DFT results

crystal & space group & theory & HSE06 direction-averaged linear CTE at 300 K [10⁻⁶/K] & HSE06 mean CLTE, 300 K to 1000 K [10⁻⁶/K] & HSE06 Grüneisen parameter γ at 300 K & (∂P/∂T)_V at 300 K (HSE06) [MPa/K] & HSE06 a-axis CTE at 300 K [10⁻⁶/K] & coefficient of linear thermal expansion αb along b at 300 K calculated with the HSE06 hybrid functional [10⁻⁶/K] \\
\hline
BCu2InSe4 & #121 & hybrid HSE06, quasi-harmonic to first order & 9.9 & 10.8 & 1.17 & 2.12 & 6.7 & 6.7 \\